Simulation summary

C10H5Cl2NO2 in P-1 (at 3 GPa) was studied in mBJ (remark: doubtful), where its effective mass of electrons equals 6.26 mₑ.

Within HSE06 hybrid DFT, a sheet of GdI3 is found to have an effective mass of electrons of 0.61 mₑ.

C50H48N6Se2 in P-1 was studied in mBEEF, where its effective mass of electrons equals 2.60 mₑ.

CdMnTe2 in Cm (+2% biaxial strain in the (001) plane, other dimensions held) was studied in DFT (PBEsol) (remark: doubtful), where its effective mass of electrons equals 1.23 mₑ.

LiNbO3-type lithium metatantalate (+2% axial strain along [1-100] at fixed cross-section) was studied in r2SCAN meta-GGA, where its effective mass of electrons equals 0.94 mₑ.

VCu2NaS4 in P-42m was studied in DFT-LDA, where its effective mass of electrons equals 2.57 mₑ.

strontium calcium orthosilicate (SrCaSiO4) in Cmcm was studied in HSE06 hybrid DFT, where its effective mass of electrons equals 0.57 mₑ.

Sr2CPNIBr in Pm was studied in DFT (PBEsol), where its effective mass of electrons equals 1.35 mₑ.